DFT results

cobalt silicide (CoSi₂) (Fm3̄m, no. 225), Cr diffusion via vacancies, Co-site substitutional–vacancy pair, vacancy also on the Co site; optB86b-vdW on r2SCAN geometries; local magnetic moment on Cr in the most stable configuration 0 μ_B